r²SCAN gives an In atom (bonded to 5 O and 1 H; to 6 O without the defect; 1.97 Å from the defect) at an O vacancy holding one H (charge +1; as H on metal; the missing O was bonded to 1 In and 2 Ga; nearest metals Ga at 1.7 Å, In at 2.1 Å, Ga at 2.3 Å, Ga at 3.2 Å and Ga at 3.4 Å) in amorphous In-Ga oxide (In:Ga = 1:5) (remark: not checked against measurements; a learned potential made the glass; without the cell's charged background, about 0.2 eV higher per unit of positive charge; with the core hole its sign may differ) an In 1s binding energy shift without final-state effects, relative to the In average in the defect-free film of 0.69 eV and an In 1s binding energy shift in the initial-state approximation, relative to the same atom without the defect of 0.63 eV.